[harmonic transition-state theory on optB88-vdW//rev-vdW-DF2] Mo(CO)6* fragmentation step giving Mo(CO)5* + CO* on an Mo(111) slab (remark: the same calculation in rev-vdW-DF2 missed its lab check on barriers): log10 of the rate constant of the forward reaction in s⁻¹ at 200 °C = 12.0, log10 of the rate constant of the forward reaction in s⁻¹ at 300 °C = 12.2, log10 of the rate constant of the forward reaction in s⁻¹ at 400 °C = 12.2, log10 of the reverse reaction rate per site in s⁻¹ at unit coverages and 300 °C = 3.6, log10 of the reactive uptake coefficient per gas-surface collision at T = 300 °C = 0.0
[harmonic transition-state theory on r²SCAN+rVV10//rev-vdW-DF2] the reaction Ru(C2H5)Cp(CO)2* → Ru(cyclo[CCHCHCHCH])(C2H5)(CO)2* + H* on Ru(0001) precovered with 7.5 H per nm², 1.59 nm² cell (remark: the same calculation in rev-vdW-DF2 missed its lab check on clean surfaces' barriers; may be too fast, as any rise to the separated fragments isn't counted): log10 of the rate constant of the forward reaction in s⁻¹ at 200 °C = 12.7, log10 of the rate constant of the forward reaction in s⁻¹ at 300 °C = 12.8, log10 of the rate constant of the forward reaction in s⁻¹ at 400 °C = 12.8, log10 of the reactive sticking probability at 300 °C, assuming no blocking by the layer = 0.0